First-principles data

S on C's site next to vanadium (V, which isn't a vacancy) on Si's site in 4H-SiC in P63mc (4H polytype, charge 0, spin 3/2, on the quasi-cubic site of C and the quasi-cubic site of Si, about Cs symmetry, nucleus: Si with 4 C at 1.81 to 1.91 Å, 3.2 Å from the atom with the most spin, mean of 2 alike) was studied in HSE06 (remark: the isotropic part lacks core polarization), where its ²⁹Si A-tensor principal component of least magnitude equals -18.8 MHz, its ²⁹Si hyperfine parameter A_2 (principal values ordered by magnitude) equals -19.0 MHz and its ²⁹Si HF tensor principal value A_ii (largest in magnitude) equals -20.7 MHz.
Within r2SCAN on HSE06 geometries, Ni incorporated on the Ge sublattice in tetragonal GeO2 (charge -1, spin 1/2, about D2h symmetry, nucleus: Ge with 6 O at 1.87 to 1.94 Å, 3.4 Å from the atom with the most spin, mean of 4 alike) (remark: the isotropic part lacks core polarization) is found to have an isotropic hyperfine coupling A_iso of the ⁷³Ge nucleus of -1.64 MHz and an anisotropic ⁷³Ge hyperfine coupling constant b (A∥ = a + 2b) of -0.06 MHz.
Within r2SCAN+rVV10, SiH2I2 on the unpassivated, Ti-terminated (111) surface of TiN (coverage 1.08 per nm², reacted: split into SiH (on Ti), H (on Ti) and 2 × I (on Ti), 1 Si-H and 2 I-Si bonds opened) (remark: this method missed its lab check; the program warned about an electronic state; may include a change of the slab's magnetic state; the slab's magnetism is unchecked; the slab's magnetism is probably much exaggerated) is found to have an adsorption energy of the reacted state relative to the gas-phase molecule (negative if exothermic) of -8.07 eV.
An ordered monolayer of the thiol C11H22S (R-SH → RS* + ½ H2, R = undec-10-enyl) on unmodified aluminum (111) (4.84 molecules/nm², 1 per cell) was studied in rev-vdW-DF2 (remark: this kind of calculation missed its lab check; such changes were mostly too negative; a thicker slab binds a little more weakly), where its work function change upon coating equals -0.64 eV.
Within r2SCAN+rVV10 with HSE06 band edges, Cu at an interstitial site in rhombohedral Bi2Se3 (remark: a lower state may be missing; this method missed its lab check) is found to have an upper limit of the stable charge-state range of 1 e and a lowest charge state that is stable of 0.00 e.
Intact adsorbed Hf(OEt)4 on Ru(0001) (clean surface) (θ = 0.63 nm⁻²) was studied in r2SCAN on r2SCAN+rVV10 geometries, where its work function of the adsorbate-covered surface equals 3.94 eV.
A substitutional Al dopant complexed with a native C interstitial in diamond (C) (minimum-energy configuration at every charge state) was studied in HSE06 (remark: the spin is unsure), where its change in defect formation energy at -1.5% volumetric strain under hydrostatic deformation, charge state -1, Fermi level at the VBM equals 909 meV, its change in defect formation energy at +1.5% volumetric strain under hydrostatic deformation, charge state -1, Fermi level at the VBM equals -890 meV, its change in defect formation energy at -2% biaxial strain in the (001) plane, most favorable orientation, charge state -1, Fermi level at the VBM equals 1209 meV, its change in defect formation energy at +2% biaxial strain in the (001) plane, most favorable orientation, charge state -1, Fermi level at the VBM equals -2746 meV, its change in defect formation energy at -1% strain under uniaxial stress along [110] for charge state -1, most favorable orientation, Fermi level at the VBM equals 257 meV and its change in defect formation energy at +1% strain under uniaxial stress along [110] for charge state -1, most favorable orientation, Fermi level at the VBM equals -751 meV.
Off-center substitutional Cl at the Al site in Al6Re in Cmcm, no. 63 (Al(8f)) was studied in RPBE (remark: not checked against measurements; a lower pair with a displaced host atom isn't counted; only metastable, as the same atoms are lower as a pair), where its E_f − E_f,min for Cl sites, Al-rich limit bounded by zero native defect formation energy equals 1.22 eV, its E_f − E_f,min for Cl sites, Re-rich limit bounded by zero native defect formation energy equals 0.00 eV and its formation energy relative to the most stable Cl site, at the midpoint of the chemical potential range equals 0.21 eV.
a short-circuited Ru(0001)/ZrO2(111)/Ru(0001) capacitor with a polar Pca2_1 film (6 cation planes thick, hcp Ru strained to fit the film, abrupt single-domain model, polarization counted from cubic fluorite, with 1/2 F added for each outermost cation at its top interface, polarized toward the top interface, at the interface that the polarization points away from) was studied in r2SCAN+rVV10 (remark: not checked against measurements; the film became distorted at an interface), where its number of contacts per unit area between film O and electrode Ru atoms equals 10.9 per nm², its min. contact length (film O to electrode Ru) equals 1.97 Å, its average length of interfacial contacts between O atoms of the film and Ru atoms of the electrode equals 2.17 Å, its number of contacts per unit area between film Zr and electrode Ru atoms equals 30.6 per nm², its min. contact length (film Zr to electrode Ru) equals 2.97 Å and its average length of interfacial contacts between Zr atoms of the film and Ru atoms of the electrode equals 3.42 Å.
Within PBEsol ΔSCF on HSE06 geometries, an O atom (bonded to 2 Si at 1.63 to 1.66 Å with an angle of 137°; 3.3 Å from the defect's centre; 0.8 Å into the amorphous SiO2 from the interface) at interstitial H (charge 0; spin moment 1 μB; 2.0 Å into the amorphous SiO2 from the interface) in a stack of SiO2/Si(111) (remark: atoms' shifts narrowly missed their lab check; one small model of the interface; a bond of the stack has broken) is found to have an initial-state contribution to the O 1s core-level shift relative to the same atom without the defect of 0.03 eV and a core-hole screening contribution to the O 1s shift with respect to the same atom in the absence of the defect of -0.02 eV.
The reaction O-H* + SnI4 → O-SnI3* + HI (first ligand exchange) on hydroxylated monoclinic HfO2(-111), with 2.3 terminal OH and 2.3 bridging OH per nm² (1.31 nm² cell) was studied in r2SCAN+rVV10, where its change in outward dipole moment per cell from the pre-reaction to the post-reaction surface (any gaseous product removed) equals -0.34 e Å.
The etch step (*NH)2(*O)Si(OH) + HF(g) → (*NH)2SiF(OH) + *OH (HF breaking the Si-O back bond) on a-Si2N2O with coverages of 1.7 nm⁻² for NH2, 3.4 nm⁻² for OH and 3.4 nm⁻² for NH (reacting Si: initial d(Si-O) = 1.62, 1.66 Å, d(Si-N) = 1.70, 1.73 Å, 1.66 Å bond broken, 1.18 nm² supercell) was studied in r2SCAN+rVV10 (remark: its edge-sharing tetrahedra may be unusually reactive; one patch of a glass that a learned potential made; one site of one small amorphous model; the product has a lower form; the surface is metastable, as it has a lower form), where its calculated electronic band gap of the product-adsorbed thin slab, with surface states included equals 4.45 eV.